## a free-standing (111) film of 5 cation layers cut from non-polar orthorhombic (Pbcn) HfO2, indexed on a 4.9 × 5.7 × 5.2 Å cell, bare
r²SCAN+rVV10 results
remark: not checked against measurements
surface stress along the cell's 7.15 Å edge (positive if tensile): 1.68 N/m
surface stress perpendicular to the cell's 7.15 Å edge (positive if tensile): 1.63 N/m
magnitude of the shear surface stress along the cell's 7.15 Å edge: 0.56 N/m